NH2/NH-terminated β-Si3N4(0001) with 6.0 NH2 nm⁻² and 6.0 NH nm⁻², C atom (in a molecule with no bond to the surface; bonded to 3 H and C) of intact adsorbed EtCOOH, coverage = 0.67/nm2 / PBEsol ΔSCF on r2SCAN+rVV10 geometries (remark: not checked against measurements) / C 1s core-level shift relative to C bonded to 3 H and C in gas-phase EtCOOH -1.77 eV